crystal	system	functional	remark	result
Al(CH₃CH(CH₂)CH₃)F₂ adsorbed on the Al-terminated (110) surface of D0₂₃ ZrAl₃	-	rev-vdW-DF2	-	zero-point energy change on adsorption -0.02 eV; net Bader charge on the adsorbate -1.11 e; work function change on adsorption (one adsorbate per 1.47 nm²) 0.00 eV; highest harmonic wavenumber of the adsorbate 3003 cm-1
(101) surface of α-cristobalite SiO₂ with a single-silanol density of 4.9 nm⁻²	etch step (*O)SiF3 + ClF3(g) → *OClF2 + SiF4(g) (ClF3 breaking the last Si-O back bond; once the site has reacted with 2 HF), 1.63 nm² cell	rev-vdW-DF2//r²SCAN+rVV10	not checked against measurements; a better way to the gas may need less	desorption energy of the gaseous product 0.22 eV